PBEsol against the same mixture relaxed again predicts that MnNi2 (space group I4/mmm) (compare: mixture) has an energy in PBEsol above the mixture of its competing phases of 28 meV per atom. PBEsol against the same mixture relaxed again gives Ag<sub>3</sub>GaI<sub>4</sub> (space group Cm, #8) (compare: mixture) an energy in PBEsol above the mixture of its competing phases of 101 meV per atom. PBEsol against the same mixture relaxed again gives Th<sub>2</sub>TeS (space group P6<sub>3</sub>/mmc, #194) (compare: mixture) an energy in PBEsol above the mixture of its competing phases of 42 meV per atom.